First-principles data

| formula | symmetry | method | remark | result |
|---|---|---|---|---|
| La₂PdGa₃Ge₄ | P4̄m2 | r2SCAN | - | EFG tensor eigenvalue Vzz for La 3.08 ×10²¹ V/m²; ηQ(La) 0.25; La NQCC (absolute value) 15.3 MHz; highest-frequency La NQR line 3.27 MHz; EFG tensor eigenvalue Vzz for Pd -2.31 ×10²¹ V/m²; ηQ(Pd) 0.00 |
| C11H11IN2O2 | P-1 | r2SCAN+SOC | - | bandgap (r2SCAN, SOC included) 1.99 eV |
| Ba₃PoSe₂ | P3̄m1 | r2SCAN+rVV10 | - | DOS effective mass md* of the conduction band 1.0 m_0; effective DOS Nc (T = 300 K) 2.5e+19 cm^-3; ΔE to next CB 1.27 eV; mh 1.0 m_0; mdh* 1.7 m_0; effective density of states in the valence band at 300 K 5.6e+19 cm^-3 |
| La3Au4Sn2 | C2/m | r2SCAN | - | elastic tensor component C44 40.3 GPa; elastic tensor component C55 34.1 GPa; elastic tensor component C66 31.5 GPa; elastic tensor component C15 -14.0 GPa; elastic tensor component C25 -19.9 GPa; elastic tensor component C35 -17.2 GPa |
| HfRhZn | Cmcm | r2SCAN | - | bulk modulus B 166 GPa |
| Ca₂Ag₃AlSn₄ | P4̄m2 | r2SCAN | - | average interband ε₂ between 800 and 2500 nm 16 |
| PtVSe₅ | Cmcm | r2SCAN+rVV10 | - | average volume per atom 21.4 Å³ per atom |
| Cs₈O₃Br₂ | C2/m | r2SCAN+rVV10 shifted to the HSE06 gap | - | n(589 nm) at 39° from c 1.79; refractive index at 589 nm in a direction 22° from the a axis 1.83; nb(589 nm) 1.84 |
| VNi₆Pt | P6̄m2 | r2SCAN | - | ħω_p 3.56 eV; √⟨v_F²⟩ 2.35 ×10⁵ m/s; λ × ρ0 10.8 ×10⁻¹⁶ Ω m²; lowest free-carrier plasma energy 3.52 eV; highest plasma frequency ωp in any direction 3.59 eV; figure of merit ρλ along the optimal transport axis 9.83 ×10⁻¹⁶ Ω m² |
| La4RuZn2 | C2/m | r2SCAN | metallic, and in good metals electrons carry most of the heat | K/G 3.78; longitudinal wave speed cL 2.86 km s⁻¹; shear-wave speed cs 1.27 km s⁻¹; average acoustic velocity 1.43 km s⁻¹; TD 140 K; minimum lattice thermal conductivity κ_min 0.33 W/(m·K) |
| RaSr2S3 | P-3m1 | r2SCAN+rVV10 | - | S 3p PDOS per atom integrated over occupied states 5.5; normalized first moment of the occupied S 3p projected density of states about the VBM -0.95 eV |
| Rb₄Au₇Sn₂ | R3̄m | r2SCAN | - | electronic DOS at the Fermi energy 0.25 per eV per atom |